First-principles data

| crystal | space group | system | method | remark | result |
|---|---|---|---|---|---|
| ZrTi$_{2}$Pt$_{9}$ intermetallic | P$\bar{3}$m1, No. 164 | - | OFR2 | doubtful: it includes the strain energy of another functional's geometry | energy of mixing from TiPt3 and ZrPt3 in the Pm-3m structure 9.453 meV/atom |
| tantalum aluminum boride TaAlB | Cmcm, No. 63 | (001) surface, t$_{film}$ = 6.2 Å | r²SCAN+SOC | doubtful: it includes the strain energy of another functional's geometry | surface energy 2.58 J/m² |
| Se4TeO | C2 | - | r²SCAN+rVV10 | - | median energy of the optical transitions 3.374 eV |
| hafnium titanium niobium nitride Hf$_{2}$TiNbN$_{4}$ | R3m, No. 160 | (11$\bar{2}$0) surface, t$_{film}$ = 4.7 Å | r²SCAN+D3(BJ) | - | work function 3.43 eV |
| Ta$_{4}$W$_{5}$ intermetallic | I4/mmm, No. 139 | - | r²SCAN | - | volume 16.7 Å³ per atom |
| Ti$_{3}$GeO$_{8}$ | Cmmm, No. 65 | V$_\text{Ti}^{0}$ defect (site 2 of 2), supercell of 24 atoms | AM05 | doubtful: the moment doesn't fit the electron count, so bands are partly filled on this k-mesh | calculated widest gap near the Fermi level 1.830 eV; calculated gap between filled and empty levels 0.000 eV |
| YZrPSe | R3m, No. 160 | V$_\text{P}^{0}$ defect, supercell size: 28 atoms, reference: pure elements | PET-OMat-S (machine-learned potential) | - | defect formation energy 3.96 eV |
| Ca2ScPt7P3 | I-4m2 | neutral Sc interstitial, 26-atom cell | vdW-DF2 | - | density of states within about 0.4 eV of the Fermi level 0.348 states/eV per atom |
| Y4TaN5 | I4 | (110) surface, 15.8 Å film | PET-OMat-S (machine-learned potential) | - | surface energy 1.40 J/m² |
| hafnium titanium germanide Hf$_{5}$Ti$_{5}$Ge$_{6}$ | Amm2, No. 38 | V$_\text{Hf}^{0}$ defect (next to 5 Ge, 6 Hf and 4 Ti), supercell size: 32 atoms, reference: pure elements | r²SCAN | - | defect formation energy 3.08 eV |
| Ti$_{4}$Mo$_{2}$CoNi intermetallic | I4/mmm, No. 139 | - | LDA | doubtful: it includes the strain energy of another functional's geometry | energy of mixing from Ti2MoNi and Ti2MoCo in the P4/mmm structure -4.468 meV/atom |
| K$_{2}$Ca$_{2}$PAs | P4mm, No. 99 | Si$_\text{As}$ defect, sublattice concentration 1/4 | HSE | doubtful | calculated widest gap near the Fermi level 1.176 eV; calculated gap between filled and empty levels 0.000 eV |